First-principles data

Task: estimate the rev-vdW-DF2 result for SbF3(cr) (molecular crystal, space group Ama2, 2 formula units per primitive cell) (remark: the crystal's bond lengths may be wrong, to judge by measurements).
Answer: mean Sb-F bond length 2.010 Å, shortest intermolecular Sb-F contact 2.47 Å, shortest intermolecular Sb-Sb contact 4.36 Å and shortest intermolecular F-F contact 2.73 Å